non-crystalline InGaZnO4 formed by cooling at 3 kelvin per picosecond, O atom (bonded to 1 In, 1 Ga and 1 Zn; 3.07 Å from the defect) at interstitial H (charge +1; as a hydroxyl; nearest metals Zn at 2.5 Å, Zn at 2.6 Å, In at 2.7 Å, Zn at 2.9 Å and Zn at 3.0 Å) by DFT (r2SCAN) (remark: not checked against measurements; a learned potential made the glass; without the cell's charged background, about 0.2 eV higher per unit of positive charge; with the core hole its sign may differ) => initial-state O 1s binding-energy shift (relative to its element's mean in the defect-free film) 0.27 eV, initial-state O 1s binding-energy shift (relative to the same atom without the defect) 0.00 eV
cubic diamond (carbon), point defect Mo_C, charge state -1, 1 unpaired electron by DFT (r2SCAN) (remark: rough, as its electronic state depends on the k-points) => distance from Mo to C (the 4 nearest C) 1.86 Å
gaseous B(SiH3)2, name: bis(silyl)boron by PBE0-D3(BJ)//ωB97X-D3(BJ) (remark: not checked against measurements) => vertical ionization energy 7.61 eV, adiabatic ionization energy 7.36 eV, vertical electron affinity 1.33 eV, adiabatic electron affinity 1.71 eV, anion vertical detachment energy 1.94 eV
pseudomorphic Re film on Al(111) by r2SCAN+rVV10 => biaxial misfit strain (positive if stretched) (against its own hcp (0001)) 2.5 %
SiOCH, modeled as methylated amorphous SiO2 with 2.8 Si-CH3 and 1.4 OH per nm², tricarbonyl(1,3-cyclohexadiene)ruthenium adsorbed on a full inhibitor layer of (dimethylamino)trimethylsilane (bound by SiMe3(NMe2) + H* → SiC3H9* + C2H7N; 0.7 per nm²), 1.45 nm² surface unit cell by ωB97M-V//r2SCAN+rVV10 (remark: not checked against measurements; one patch of a glass that a learned potential made; the slab may have a lower form) => molecular adsorption energy (negative if bound) -0.70 eV
Si-O cleavage by aqueous HF/HCl in a Si(OH)3-OSiH3 cluster representing SiO2, 1 M pre-complexed etchant, +3 explicit H2O, associative route by ωB97M-V/C-PCM//B3LYP-D4 (remark: this method missed its lab check; the change with temperature is unreliable) => log10 of the Eyring rate per bond in s⁻¹ (80 °C, 1 mol/L of preassociated etchant) 1.7
oxygen vacancy near the a-SiO2/a-InGaZnO4 interface (model 2), 1.8 Å into the amorphous SiO2 from interface 1, total charge 0, reaction: Si-Si + NH3 → Si-NH2 + H-Si by r2SCAN+rVV10 (remark: one path at one site in one model; may include a change elsewhere in the stack; more than one step, with one saddle converged; not checked against measurements) => energy of the transition state relative to the neutral site alone and NH3 in the gas 0.09 eV
the aqueous cleavage of the Si-O bond of Si(OH)F2-OSi(OH)3 (a cluster model of SiO2) by HF with H3O⁺, 3 further explicit waters, etchant at 1 mol/L, its parts already together, associative path by ωB97M-V/C-PCM//B3LYP-D4 (remark: this method missed its lab check) => Gibbs energy of the product complex relative to the separated reactants (25 °C) 36.8 kJ/mol